DFT results

Formula	Space group	System	observed	Method	Remark	Result
CaTeO₄ (calcium tellurate)	I4₁/a, #88	-	-	DFT-r2SCAN	-	computed direct gap Eg,dir 2.932 eV
MnTe₂ (manganese ditelluride)	Fd-3m, #227	-	-	rev-vdW-DF2	-	net magnetic moment μ 0.9 Bohr magnetons per atom
LaCdGeI	R-3m, #166	-	-	PET-OMat-S+D3(BJ) (machine-learned potential)	without LO-TO splitting	highest optical phonon frequency at Γ 188 1/cm
Cs3H2F	Cmcm	-	-	DFT (LDA)	-	lowest photon energy hν with α ≥ 10 μm⁻¹ 3.202 eV; spectral reflectance at 589 nm 10.46 %; 589 nm refractive index 1.956; imaginary part of the refractive index at 589 nm 0.000; 193 nm refractive index 1.489; imaginary part of the refractive index at 193 nm 0.613
double perovskite strontium nickel tungstate	I4/m, #87	+1% uniaxial strain along [001]	-	DFT-r2SCAN	-	net magnetic moment μ 0.2 Bohr magnetons per atom
HfZrNi₈As₄	Cmmm, #65	-2% biaxial strain in the (100) plane	-	DFT-r2SCAN	-	DOS near EF (about ±0.4 eV) 0.686 states/eV per atom; total energy per atom referenced to zero strain 10.12 meV per atom; average of the two in-plane principal stresses (tension taken as positive) -6.244 GPa
W2Fe3Si	P63/mmc	spins 120° order	-	DFT (LDA)	-	largest on-site spin moment 0.666 Bohr magnetons; relative energy ΔE (FM start = 0) 47.42 meV per Fe atom
In₄AlP₄As	R3m, #160	+2% biaxial strain in the (11-20) plane	-	DFT-r2SCAN	-	electron effective mass 0.07 m₀
Zn₆Hg₂S₆TeSe	Imm2, #44	+1.6% biaxial strain in the (001) plane	-	DFT-HSE06	-	atomic volume 23 Å^3/atom
La₄SnAsTe₂	P2/m, #10	-	-	mBEEF	doubtful: it includes the strain energy of another functional's geometry	formation energy per atom -1.6 eV atom⁻¹
MgPt2Al	P4/mmm	-0.5% uniaxial strain along [001]	-	DFT-PBEsol	-	DOS near EF (about ±0.2 eV) 0.288 states/eV per atom; average electron speed at the Fermi level 7.197 10⁵ m/s; total energy per atom referenced to zero strain 0.176 meV per atom; tension-positive uniaxial stress -0.614 GPa
Ta₈Nb₂MnMo	I4/mmm, #139	-	-	SevenNet-0 (machine-learned potential)	-	atomic volume 17 Å^3/atom
keatite (silicon(IV) oxide)	-	+0.75% uniaxial strain along [001]	SiO2 (amorphous): electron mass = 0.5 m_e (film, tunnelling effective mass, thermally grown thin oxide, Fowler-Nordheim tunnelling)	DFT-PBEsol	-	electron effective mass 0.54 m₀
In₂GaAlO₆	Cm, #8	+0.5% biaxial strain in the (010) plane	-	PBE0@PBE	-	computed direct gap Eg,dir 4.195 eV
Sc₄In₃Te	Cmmm, #65	-	-	AM05	doubtful: it includes the strain energy of another functional's geometry	formation energy per atom -0.4 eV atom⁻¹
LiRuPb2O6	R3	-	-	MS-B86bl	doubtful: it includes the strain energy of another functional's geometry	formation energy per atom -1.0 eV atom⁻¹
PtSCl₂	P-1, #2	+1.2% biaxial strain in the (100) plane	-	DD-RSH-CAM	-	computed Eg 3.5 eV
AlBiSe	Pnma, #62	on the lattice of AlBiTe	-	evGW0@PBEsol	-	lowest photon energy hν with α ≥ 10 μm⁻¹ 2.205 eV; spectral reflectance at 589 nm 32.03 %; 589 nm refractive index 3.571; 193 nm refractive index 1.357; imaginary part of the refractive index at 193 nm 1.982
NiCu5	Cmmm	-	-	HISS	-	computed Eg 0.0 eV
V₇Fe	I4/mmm, #139	-	-	DFT-PBEsol	-	bulk modulus B0 213 GPa
Hf₂TaVS₈	P3m1, #156	-	-	rVV10	-	lowest zone-center optical phonon frequency (negative if imaginary) -132.8 1/cm
GeO₂ (germanium(IV) oxide)	P2₁/c, #14	on the lattice of TiO2	unstrained GeO2 (rutile, P42/mnm): band gap = 4.68 eV	DFT-HSE06	-	computed Eg 3.1 eV
Pd₂BiTe	P-6m2, #187	-	-	DFT (LDA)	-	computed Eg 0.0 eV
Cd2TiO4	P4322	-	-	MACE-MPA-0 (machine-learned potential)	-	lowest zone-center optical phonon frequency (negative if imaginary) 63.09 1/cm